Simulation summary

crystal & system & method & shortest bond length B-F [Å] & longest bond length B-F [Å] & bond length B-O (to the surface) [Å] & height above the adsorbate-free surface's top heavy atom [Å] \\
\hline
hydroxylated α-Al2O3(0001) (15.3 bridging OH/nm²) & B atom (bonded to 3 F, and to O of the surface) of intact adsorbed BF3, adsorbate coverage of 0.73 per nm² & r²SCAN+rVV10 & 1.38 & 1.40 & 1.54 & 1.7 \\